Q: What does HSE06 give for the Cl–vacancy complex (ClC–VC) in 4H-SiC (4H polytype, charge +2, spin 1/2, on the quasi-cubic site of C and the quasi-cubic site of C, about C1 symmetry, nucleus: C with 4 Si at 1.87 to 2.04 Å, 3.41 Å from the atom with the most spin)?
A: The ¹³C Fermi contact term a is 40.2 MHz, the b(¹³C) (where A∥ = a + 2b) is 4.26 MHz, the net spin within the atom's Voronoi cell is 0.047 electrons, the PAW-sphere s spin population of the atom is 0.006 electrons and the l = 1 component of the spin population in the atom's PAW sphere is 0.024 electrons.